rubidium potassium cerium chloride (RbK2CeCl6) (P21/c) by r2SCAN+U → E(VB) − E(VB−1) in the spin channel of the valence-band maximum 0.00 eV, energy distance to the opposite-spin VBM 2.26 eV
copper aluminum telluride (CuAlTe2) (Pm) by r2SCAN+rVV10 shifted to the HSE06 gap → principal refractive index at 589 nm (axis inclined 36° to c) 3.03, b-axis refractive index at 589 nm 3.10, index of refraction at 35° to the a-axis for a wavelength of 589 nm 3.17; vs experiment: CuAlTe2 (chalcopyrite, I-42d): refractive index = 3.3
CaAg3 (P63/mmc) by DFT (r2SCAN) → ρλ figure of merit along the worst transport axis 13.1 ×10⁻¹⁶ Ω m²
Eu-Zn compound EuZn11 (I41/amd) by DFT (r2SCAN) → average Bader volume of Eu 19.8 Å3, average Bader volume of Zn 15.2 Å3
barium hafnium tantalum oxide (Ba3HfTa4O15) (Pc) by DFT (r2SCAN) → single-crystal elastic constant C46 -1.0 GPa
CrO(AsO4) (P21/c) by r2SCAN+U+rVV10 → bulk/shear modulus ratio 1.29, longitudinal elastic wave velocity (vl) 5.84 km s⁻¹, shear sound velocity 3.60 km s⁻¹, average elastic wave velocity vm 3.97 km s⁻¹, Debye temperature 530 K, lower limit of lattice thermal conductivity 1.5 W/m·K
silver rhodium oxide (Ag2Rh3O8) (C2/m) by DFT (r2SCAN) → formation enthalpy -0.6 eV per atom
AuRu(SO4)2 (P-1) by DFT (r2SCAN) → average spin moment ms per Ru site including the moments it induces 1 Bohr magnetons